First-principles data

Compound & Space group & Method & Result \\
\hline
(001)-oriented KB₂C₄N surface & #2 & r2SCAN+rVV10 & vacuum work function 2.3 eV \\
Zr₄PbC₃Bi & #156 & r2SCAN+rVV10 & mass density 8.26 g/cm³; energy relative to competing phases 41 meV per atom; cohesive energy per atom 6.65 eV atom⁻¹; DOS at E_F 0.25 per eV per atom \\